Computed values

PBE predicts that an atomically thin sheet of ZrTiSe₂Te₂ (+3% biaxial strain in its plane) has a mean distance to the nearest neighbour of 2.691 Å, a height between the outermost atoms of 3.282 Å, a shortest distance from Ti to its first shell of neighbours of 2.592 Å and a longest distance from Ti to its first shell of neighbours of 2.851 Å.

PBEsol gives ScTaB₂ (space group No. 31) (+1.5% biaxial strain in the (010) plane, other dimensions held) a mean distance to the nearest neighbour of 2.158 Å, a shortest distance from Ta to its first shell of neighbours of 2.388 Å and a longest distance from Ta to its first shell of neighbours of 2.668 Å.